Q: What does HSE06 (partly with r2SCAN force constants) + T-matrix and Boltzmann transport give for Au substituting for Hf (Au_Hf) in monoclinic HfO2 (q = -3, Au relaxed into a vacancy–Au_i-like complex, phonon–electron scattering omitted, n_def = 1 × 10^20 cm^-3, directional avg.) (remark: the same calculation in r2SCAN missed its lab check on dopants that give free carriers; the defect's scattering is probably a little low; the host's anharmonic force constants fit less well than usual)?
A: The lattice thermal conductivity at 300 K (free paths limited by boundaries to 20 nm) is 4.06 W/(m K), the lattice thermal conductivity at 300 K (free paths limited by boundaries to 100 nm) is 5.46 W/(m K) and the lattice thermal conductivity at 300 K (free paths limited by boundaries to 1000 nm) is 7.20 W/(m K).

Q: What does r2SCAN give for the polar Pca2₁ phase of HfO2 with 6.25 cat.% La and compensating vacancies on 1.56% of O sites, the La filling adjacent cation planes perpendicular to b in turn (Hf30La2O63 supercell, zero stress) (remark: not checked against measurements)?
A: The calculated band gap (counting any defect levels) is 4.04 eV.

Task: estimate the r2SCAN+rVV10 result for a lone Al ad-atom directly on TaC(100), with no layer in between (without surface reaction) (remark: this method missed its lab check).
Answer: binding energy against the free atom (positive if bound) 3.35 eV

Task: estimate the LAK on r2SCAN geometries result for a Ga atom (neighbours O at 1.85, 1.86 and 1.88 Å; nearest metal Ga at 3.09 Å; 1.72 Å from the defect) with the most spin in its sphere at an O vacancy with one H 2.2 Å away (charge 0; as H on metal; the missing O was bonded to 2 In and 1 Ga; the metals nearest to the vacant site are Ga at 1.7 Å, In at 2.0 Å, In at 2.4 Å, Ga at 3.4 Å and Zn at 3.5 Å) in amorphous In-Ga-Zn oxide (In:Ga:Zn = 3:1:2) (remark: not checked against measurements; a learned potential made the glass; the isotropic part lacks core polarization; this form is never the stable one in HSE06).
Answer: isotropic ⁶⁹Ga hyperfine coupling 2379 MHz, principal ⁶⁹Ga hyperfine value (smallest in size) 2304 MHz, principal ⁶⁹Ga hyperfine value (middle in size) 2306 MHz and principal ⁶⁹Ga hyperfine value (largest in size) 2528 MHz

Q: What does r2SCAN+rVV10 give for Ge(110), with one H on each top Ge atom, after replacing 0.7 H per nm² by Br (1.36 nm² cell) (remark: from a provisional projection)?
A: The mean Br-Ge ICOHP (added Br bonded to 1 Ge) is -5.20 eV and the mean Br-Ge bond order ICOBI (added Br bonded to 1 Ge) is 0.84.

Task: estimate the CCSD(T)//ωB97X-D3(BJ) result for the gas-phase ion-pair formation e⁻ + NbF4(NHMe) → NbF3(NHMe)⁺ + F⁻ + e⁻ (remark: not checked against measurements).
Answer: thermochemical threshold energy at 0 K 9.21 eV

Task: estimate the transition-state theory with Eckart tunneling on ωB97M-V//ωB97X-D3(BJ) result for the gas-phase protolysis Ir(cod)Cp + CH3OH → Ir(CH3O)(cod) + CpH (cod: 1,5-cyclooctadiene) (remark: this method missed its lab check on rates).
Answer: log10 of the rate constant in cm³ molecule⁻¹ s⁻¹ (100 °C, high-pressure limit) -35.5, log10 of the rate constant in cm³ molecule⁻¹ s⁻¹ (200 °C, high-pressure limit) -29.8, log10 of the rate constant in cm³ molecule⁻¹ s⁻¹ (300 °C, high-pressure limit) -26.3 and log10 of the rate constant in cm³ molecule⁻¹ s⁻¹ (400 °C, high-pressure limit) -24.4

Q: What does BEEF-vdW on rev-vdW-DF2 geometries give for an ordered monolayer of the carboxylic acid C9H18O2 (R-COOH → RCOO* + ½ H2, R = octyl) on bare (100)-oriented TiC surface (2-molecule cell, 4.29 molecules/nm²) (remark: this kind of calculation missed its lab check; such changes were mostly too negative)?
A: The change in work function on coating is -0.34 eV.

Task: estimate the r2SCAN+rVV10 result for La-doped t-Hf0.5Zr0.5O2 (P42/nmc) with 6.25% cation substitution, 1.56% charge-compensating and 3.12% uncompensated O vacancies per O site (fully relaxed, single Hf15Zr15La2O61 SQS) (remark: the tetragonal cell is distorted, and is tetragonal only on average).
Answer: mean bond length of La 2.427 Å, mean bond length of Hf 2.128 Å and mean bond length of Zr 2.156 Å

Task: estimate the PBE0-D3(BJ)//ωB97X-D3(BJ) result for the gas-phase ligand exchange Al(CH3)2Cl + SnCl4 → Al(CH3)Cl2 + Sn(CH3)Cl3 (remark: not checked against measurements).
Answer: activation enthalpy at 298 K (from separated reactants, singlet path) -11.4 kJ/mol

Task: estimate the r2SCAN result for Zr diffusion along the Σ5 (210)[001] symmetric tilt grain boundary in fcc Cu (remark: this method missed its lab check).
Answer: activation energy including any defect formation (along [001]) 1.67 eV and activation energy including any defect formation (along [1-20]) 2.03 eV

Q: What does B2GP-PLYP-D3(BJ)//ωB97X-D3(BJ) give for the gas-phase dissociation CrO2(OH)(OiPr) → CrO2(OiPr) + OH (remark: not checked against measurements; the double hybrid and the other functionals disagree; spin-contaminated)?
A: The bond dissociation energy at 0 K is 6.15 eV.